Within HSE06 hybrid DFT, triclinic NbSe$_2$Br$_2$ (P$\bar{1}$) is found to have a computed minimum vertical gap between the valence and conduction bands of 1.92 eV and a computed band gap including spin-orbit coupling of 1.85 eV.
monoclinic K$_2$UTiSe$_4$ (P2/m) was studied in HSE06 hybrid DFT, where its computed minimum vertical gap between the valence and conduction bands equals 1.19 eV.
triclinic C$_6$H$_{18}$Cl$_3$InO$_3$S$_3$ (P$\bar{1}$) was studied in HSE06 hybrid DFT, where its computed minimum vertical gap between the valence and conduction bands equals 5.58 eV and its computed band gap including spin-orbit coupling equals 5.55 eV.
Within HSE06 hybrid DFT, monoclinic CoFeF$_4$ (P2$_1$/c) is found to have a computed minimum vertical gap between the valence and conduction bands of 3.72 eV.